| formula | symmetry | case | functional | remark | initial-state Sn 3d binding-energy shift from the perfect crystal (one atom 2.5 Å from the defect's centre) [eV] | initial-state Sn 3d binding-energy shift from the perfect crystal (mean over 2 atoms 2.6 Å from the defect's centre) [eV] | initial-state Sn 3d binding-energy shift from the perfect crystal (mean over 2 atoms 4.0 Å from the defect's centre) [eV] | initial-state Sn 3d binding-energy shift from the perfect crystal (one atom 4.3 Å from the defect's centre) [eV] | initial-state Sn 3d binding-energy shift from the perfect crystal (one atom 4.5 Å from the defect's centre) [eV] | initial-state Sn 3d binding-energy shift from the perfect crystal (one atom 4.7 Å from the defect's centre) [eV] |
|---|---|---|---|---|---|---|---|---|---|---|
| alpha-tin(II) oxide | P4/nmm, No. 129 | potassium substituting for tin neighboring the hydrogen interstitial, net charge 0 e | r2SCAN meta-GGA | such values missed their lab check, which had only other elements | 0.15 | 0.02 | -0.18 | 0.05 | 0.06 | 0.01 |